Computed values

We ran transition-state theory on optB88-vdW//r2SCAN+rVV10 (no better than guessing on published processes) on the initial uptake of tetrakis(dimethylamido)hafnium after the inhibitor (dimethylamino)trimethylsilane (100 Pa; a layer with a one-molecule gap in each cell wherever it stays) on Co(0001) (clean) vs. a-HfO2 (6.7 OH nm⁻²) (gas-phase precursor at a pressure of 10 Pa) (remark: r2SCAN+rVV10 missed its lab check on sticking probabilities; first steps on ideal surfaces, not a film's selectivity; one patch of a glass that a learned potential made; the limits are for a further step that takes 1 s or no time; this approach missed its lab check on selectivity; uptake on Co(0001) may be too high; uptake on HfO2 is rough) and found that its lower estimate of log10 of the relative uptake rate, Co(0001) vs. HfO2, at T = 150 °C is -1.5 and its orders of magnitude by which uptake on Co(0001) is faster than on HfO2 at 150 °C, upper limit is 0.0.